DFT results

crystal	system	functional	maximum bond angle θ(Cl-Mo-N) [degrees]
gaseous MoCl5(NHMe)	name: pentachloro(methylamido)molybdenum	ωB97X-D3(BJ)	170